Simulation summary

formula & system & functional & remark & electron barrier (interface that the polarization points away from) [eV] & electron barrier (interface that the polarization points toward) [eV] & hole barrier (interface that the polarization points away from) [eV] & hole barrier (interface that the polarization points toward) [eV] \\
\hline
ferroelectric Pca2_1 Hf$_{0.5}$Zr$_{0.5}$O$_2$(001) film sandwiched between O-terminated IrO$_2$(100) electrodes under short-circuit conditions & 8 cation planes thick, ordered alloy, rutile IrO2 strained to fit the film, abrupt single-domain model, polarization counted from cubic fluorite, with 1 O removed for each outermost cation at its top interface, polarized toward the top interface & PBEsol with a finer k-mesh on r2SCAN+rVV10 geometries & the same calculation in HSE06 missed its lab check; some inner layers became tetragonal or distorted; an electrode reconstructed & 3.09 & 1.37 & 0.95 & 2.67 \\